Calculated properties

| Compound | Symmetry | Case | Theory | Remark | Result |
|---|---|---|---|---|---|
| cubic SiC (silicon carbide) | F$\bar{4}$3m, no. 216 | Ti_Si at the Si core of the 90° Shockley partial dislocation, Burgers vector 1/6⟨112⟩, line along ⟨110⟩, glide plane (111), core structure: glide set, with the double-period reconstruction, one defect per 12.3 Å of line | r²SCAN | this method missed its lab check in Si | dislocation binding energy of the defect with charge 0, positive if attractive 0.83 eV |
| amorphous In-Ga-Zn oxide (In:Ga:Zn = 3:1:2) | - | O atom (bonded to 1 In, 1 Ga and 1 Zn; to 2 In, 1 Ga and 1 Zn without the defect; 3.61 Å from the defect) at an O vacancy (charge +2; the missing O was bonded to 2 In and 1 Zn; nearest metals Zn at 2.2 Å, In at 2.3 Å, In at 2.4 Å, Zn at 2.7 Å and In at 3.0 Å) | HSE06 on r²SCAN geometries | such values missed their lab check; a learned potential made the glass; includes a lasting rearrangement of the glass | ¹⁷O quadrupole coupling C_Q (eQV_zz/h) 5.73 MHz |
| Ge(111) with each top-layer Ge atom bearing one H | - | reaction Ge-H* + Ti(NMe2)4 → Ge-Ti(NMe2)3* + HNMe2 (ligand exchange on a hydrogen-ended surface), 1.25 nm² cell | rev-vdW-DF2//r²SCAN+rVV10 | not checked against measurements | E(separated products) − E(separated reactants) -0.34 eV |
| α-cristobalite SiO$_2$(101) surface with 4.9 single silanol groups/nm² | - | reaction O-GaMe2* + glycol → O-GaMe(OCH2CH2OH)* + CH4 (co-reactant's ligand exchange; following O-H* + GaMe3 → O-GaMe2* + CH4; the grafted Ga is bonded to one O and one OH of the surface), 1.63 nm² cell | HSE06-D3(BJ)//r²SCAN+rVV10 with a ωB97M-V cluster correction | r2SCAN+rVV10 missed its lab check on barriers | E$_a$ (from the adsorbed state) 1.52 eV; E(TS) − E(separated reactants) 0.32 eV; transition-state energy relative to the adsorbed products 1.33 eV |
| cubic CdTe (cadmium telluride) | F$\bar{4}$3m, no. 216 | in shear on (110) along [1-10], other stresses relaxed | RPBE | - | true shear stress at a shear strain of 21% 1.51 GPa; true shear stress at a shear strain of 24.5% 1.70 GPa; true shear stress at a shear strain of 28% 1.88 GPa; true shear stress at a shear strain of 31.5% 2.03 GPa; true shear stress at a shear strain of 35% 2.19 GPa; true shear stress at a shear strain of 38.5% 2.36 GPa |
| V_P close to the coherent In$_{0.5}$Ga$_{0.5}$As/InP(001) heterointerface, In$_{0.5}$Ga$_{0.5}$As strained to InP | - | 8.2 Å into the InP from interface 1, at a site bonded to 4 In | HSE | one site in one model; this method missed its lab check | Hubbard U of the defect level, U_eff, with q = 0 as the middle charge state -0.19 eV |
| diamond cubic silicon | Fd$\bar{3}$m, no. 227 | Ga substitutional next to interstitial Mn, charge +1, spin 5/2, about C3v symmetry, nucleus: Si with 4 Si at 2.35 to 2.36 Å, 4.62 Å from the atom with the most spin, mean of 3 alike | PBEsol on HSE06 geometries | - | local spin population from Voronoi analysis 0.011 electrons |
| orthorhombic HfO$_2$ (hafnium oxide) | Pca2$_1$, no. 29 | Zr atom occupying a Hf lattice site next to an O interstitial, charge -1, spin 1/2, about C1 symmetry, nucleus: Hf with 7 O at 2.05 to 2.22 Å, 2.07 Å from the atom with the most spin | PBEsol on HSE06 geometries | this charge is never the stable one; the electron may be partly the host's own | local spin population from Voronoi analysis -0.006 electrons |
| Ga$_2$O$_3$ in the amorphous phase | - | O atom (bonded to 3 Ga; 2.52 Å from the defect) at an O vacancy holding one H (charge -1; as H on metal; the missing O was bonded to 3 Ga; nearest metals Ga at 1.7 Å, Ga at 1.7 Å, Ga at 2.0 Å, Ga at 3.3 Å and Ga at 3.3 Å) | LAK on r²SCAN geometries | such values missed their lab check; a learned potential made the glass; metals trap two of the electrons | ¹⁷O quadrupole coupling C_Q (eQV_zz/h) 4.48 MHz |
| clean Ag(100) surface after uptake of 9.0 F atoms/nm² | - | reaction 1/2 F2(g) → F(surface), 1.33 nm² cell | RPBE//r²SCAN+rVV10 | r2SCAN+rVV10 missed its lab check | avg. reaction energy, zero to current coverage -2.07 eV; coverage-averaged reaction energy, 6.0 nm⁻² → this coverage -1.65 eV |
| the aqueous reaction H2O + Si(OH)3(OSi(OSiH3)3) → Si(OH)4 + Si(OH)(OSiH3)3 | - | undissociated molecules at 1 mol/L in pure water, no explicit solvent | ωB97M-V/C-PCM//B3LYP-D4 | checked against only a few measurements | free energy of reaction ΔG$_r$ (T = 25 °C) 3.4 kJ/mol |
| SiBCN glass (H atomic fraction 8%, model stoichiometry Si$_{28}$B$_{24}$N$_{54}$C$_8$H$_{10}$) | - | reaction B-N + HBr → B-Br + H-N of one molecule with one B-N bond, at one 1.45 Å bond picked for a low transition state, with the attacked B bonded to 3 N, and the leaving N to 1 H and 2 B at angles of 104° and 118° to the bond | PBE0-D3(BJ) on r²SCAN+rVV10 geometries | the same calculation in r2SCAN+rVV10 missed its lab check on reaction energies; the glass is a bond-switching model; this glass's gap and easiest reactions may be those of defects; the molecule splits at another bond first; the attacked bond doesn't fully break | Δ$_r$E relative to the infinitely separated molecule and glass, negative if exoergic -1.84 eV |
| clean m-ZrO$_2$($\bar{1}$11) | - | F atom (in F3S; bonded to S, and to Zr of the surface; F-S 1.86 Å, F-surface Zr 2.29 Å) of reacted SF4 (split into F3S (on O and Zr) and F (on Zr)), coverage 0.75 per nm² | PBEsol ΔSCF on r²SCAN+rVV10 geometries | its lab check passed, but had no case like this; other products may be lower | F 1s BE (vs. E$_{vac}$ of the adsorbate-free surface, one-point calibration to experiment) 690.47 eV |
| Ru_i in a-SiBCN:H (8% H) | - | charge +2, mean over cells' lowest sites | r²SCAN | the glass is a bond-switching model; the guest binds to a flaw of the glass in some cells | Q$_B$(Ru) 0.41 e |
| the reaction CH3OH* → CH2OH* + H* on Ru(0001) precovered with 1.9 chd per nm² | - | 1.59 nm² cell, chd: 1,3-cyclohexadiene | harmonic transition-state theory on RPBE//rev-vdW-DF2 | - | log10 of the reverse rate coefficient in s⁻¹ per surface site at 300 °C, for unit coverages of the reacting species 4.6 |
| α-alumina | - | Ge atom occupying an Al lattice site next to a Mg atom occupying an Al lattice site, charge -1, spin 1/2, about C3 symmetry, nucleus: O with 3 Al at 1.82 to 1.94 Å and 1 Ge at 2.04 Å, 2.04 Å from the atom with the most spin, mean of 3 alike | HSE | this charge is never the stable one | principal component of A(¹⁷O) with the smallest absolute value -114 MHz; intermediate-magnitude principal value of the ¹⁷O hyperfine tensor -115 MHz; ¹⁷O principal hyperfine coupling constant (largest in magnitude) -173 MHz; A$_{iso}$^core(¹⁷O) 14.2 MHz |
| orthorhombic ZrSi$_2$ (zirconium disilicide) | Cmcm, no. 63 | vacancy-mediated migration of Al, on Si's site, paired with a vacancy of Si, axes c < a < b | r²SCAN | - | Bader charge of Al in the lowest-energy configuration 0.90 e; magnetic moment of the aluminum atom in the minimum-energy configuration 0 Bohr magnetons; defect relaxation volume in the ground state -2.7 Å³; shortest Al–Si interatomic distance in the most stable configuration 2.61 Å; shortest Al–Zr interatomic distance in the most stable configuration 2.87 Å |
| GaN(10-10), with one OH on each top Ga and one H on each top N, after replacing 6.1 OH per nm² by F | - | 0.99 nm² cell | r²SCAN+rVV10 | - | E$_{VBM}$ − E$_{vac}$ for the upper half of the slab -8.05 eV; LUMO level of the upper half of the slab relative to vacuum -5.13 eV |
| diamond (carbon) | - | Li substitutional, charge -1, spin 1, about Cs symmetry | DD-PBE0 on HSE06 geometries | such values missed their lab check; not corrected for spin contamination; D's sign means little | electron spin dipole-dipole part of the fine-structure parameter D 2192 MHz; absolute value of the rhombic ZFS parameter E (spin-spin part) 644 MHz |
| β-silicon nitride | - | Ge atom occupying a Si lattice site next to a Mg atom occupying a Si lattice site, charge -1, spin 1/2, about Cs symmetry, nucleus: N with 3 Si at 1.74 to 1.77 Å, 2.85 Å from the atom with the most spin, mean of 2 alike | DD-PBE0 on HSE06 geometries | - | ¹⁴N isotropic hyperfine coupling constant 5.74 MHz; ¹⁴N anisotropic hyperfine constant b (A∥ = a + 2b) 4.38 MHz; ¹⁴N NQCC -1.58 MHz; local spin population from Voronoi analysis 0.075 electrons |
| GaAs (space group F-43m) doped with 6.9×10²⁰ cm⁻³ Ca occupying 3.12% of the Ga sublattice | - | periodic array of neutral dopants, at the undoped r2SCAN lattice, no spin-orbit coupling | LAK on r²SCAN geometries | not checked against measurements | E$_V$(doped) − E$_V$(undoped) with the host cores aligned 0.068 eV; band-unfolding weight of the VBM state 90 %; Ca contribution to the valence band maximum 2.9 %; CBM shift upon doping, with host-core alignment 0.032 eV; unfolded spectral weight of the conduction band minimum 88 %; percentage contribution of calcium to the conduction band minimum (CBM) 0.0 % |
| RuAl(110)/Pca2_1-Hf$_{0.5}$Zr$_{0.5}$O$_2$(001)/RuAl(110) heterostructure under short-circuit boundary conditions | - | 8 cation planes thick, ordered alloy, CsCl-type RuAl strained to fit the film, abrupt single-domain model, polarization counted from cubic fluorite, with 1/2 O removed for each outermost cation at its top interface, polarized toward the top interface | LDA on r²SCAN+rVV10 geometries | not checked against measurements; includes any change in the interface's reconstruction | ΔE vs. stoichiometric interface (ref. O$_2$, 0 K, no correction) 4.25 eV per O removed |
| CH$_2$CNHCH* → CH$_2$CNHC* + H* on Ni(111) | - | - | RPBE//rev-vdW-DF2 | - | activation barrier relative to the adsorbed reactant 0.85 eV |
| gallium zinc oxide (amorphous, 1 Ga per 2 Zn) | - | mean spectrum of 56 random O atoms, defect-free, 1 eV broadening, energy scale calibrated to ZnO's measured peak | r²SCAN with half a core hole | not checked against measurements; a learned potential made the glass | O K-edge XAS cross section at the maximum of the sole peak 1.11 Mb |
| gaseous SiH3(OPh) | - | name: (phenoxy)silane | binary-encounter-Bethe (BEB) theory on G0W0 levels//ωB97X-D3(BJ) | not checked against measurements | E(σ$_{max}$) for electron-impact ionization 73 eV |
| cubic yttrium oxide | - | Sc atom occupying an Y lattice site, on the Y site with 6 O neighbours at a mean 2.28 Å, net spin 0 μB at charge 0 and 1 μB at charge -1 | r²SCAN | from an extrapolated curve; such values missed their lab check | ΔE$_{rel}$ at q = -1, initial geometry q = 0 1.21 eV; dimensionless Huang–Rhys coupling constant S for the defect relaxing in charge state -1 from its charge 0 geometry 33 |
| amorphous In-Zn oxide (In:Zn = 1:5) | - | hydroxyl's O at interstitial H (charge -1; with two electrons trapped on metals) | HSE06 ΔSCF on r²SCAN geometries | a learned potential made the glass; most sites may ionize in a larger cell; some sites include a lasting rearrangement of the glass; most sites are probably less stable than at charge +1 | intersite spread in the chemical shift of the O 1s photoelectron binding energy (1σ, 24 sites) 0.51 eV |
| gallium zinc oxide (amorphous, 5 Ga per 1 Zn) | - | Ga atom (with a share of the trapped electrons; neighbours O at 1.86, 1.90 and 1.94 Å; nearest metal Ga at 2.46 Å; 1.56 Å from the defect) at an O vacancy (charge 0; the missing O was bonded to 3 Ga and 1 Zn; nearest metals Ga at 1.6 Å, Ga at 1.8 Å, Ga at 2.1 Å, Zn at 2.7 Å and Ga at 3.5 Å) | r²SCAN | a learned potential made the glass | excess s-electron population in the atomic sphere over that of the same atom in the absence of the defect 0.10 |
| cubic Mo (molybdenum) | Im$\bar{3}$m, no. 229 | interstitial B, 108-site supercell | r²SCAN | - | net Bader charge of boron -1.00 e; shortest B-Mo interatomic distance 1.99 Å; number of atoms in the first coordination shell around B 6; relaxation volume 10 Å³; lowest eigenvalue of the elastic dipole tensor 11.3 eV; intermediate eigenvalue of the elastic dipole tensor 11.3 eV |
| MoO$_2$Br$_2$* dissociation into MoO$_2$Br* and Br* on Si-terminated Mo$_3$Si(110) with 17.7 preadsorbed Mo atoms per nm² | - | 1.35 nm² cell | r²SCAN+rVV10//rev-vdW-DF2 | the same calculation in rev-vdW-DF2 missed its lab check on clean surfaces' barriers; it may split as it lands | activation barrier relative to the adsorbed reactant 0.06 eV |
| InP | F-43m | Ge on In's site at the P core of the 90° Shockley partial, Burgers vector 1/6⟨112⟩, line along ⟨110⟩, glide plane (111), core structure: glide set, with the double-period reconstruction, one defect per 16.7 Å of line | r²SCAN | this method missed its lab check in Si; includes the potential of a charged line, which depends on the cell | dislocation binding energy of the defect with charge +1, positive if attractive 0.18 eV |
| Hf$_{0.5}$Zr$_{0.5}$O$_2$ (polar orthorhombic Pca2₁) doped with Sr on 3.12% of the cation sublattice and charge-balanced by vacancies on 1.56% of O sites | - | (001) film at -1% biaxial strain, one quasi-random Zr16Hf15SrO63 cell, uniform polarization reversal with oxygen crossing the cation planes, through Pbcm | r²SCAN+rVV10 | not checked against measurements | transition-state energy for polarization switching, relative to the initial polar state 143.4 meV per formula unit; total energy change on polarization reversal with the dopant configuration frozen 0.7 meV per formula unit; switched charge density along c divided by two (P$_s$) 64.3 μC/cm² |